crystal; space group; case; method; V/N [Å3/atom]
Co3Si; Pm-3m; +0.75% biaxial strain in the (111) plane; r2SCAN; 11.0